formula; symmetry; theory; net magnetization [μB/atom]
CuTaSi2; P4/nmm; r2SCAN meta-GGA; 0.00
LaYFe4; F-43m; DFT (PBE); 1.28
Li4KBr5; I-4; r2SCAN+rVV10; 0.00
SbBr2F; P2_1; r2SCAN+D4; 0.00